Computed values

| Formula | Symmetry | Method | Minimum optical phonon frequency ω_min at the Γ point (imaginary modes negative) [cm-1] |
|---|---|---|---|
| FePtAl2 | P4/mmm | SevenNet-0 (machine-learned potential) | 104.7 |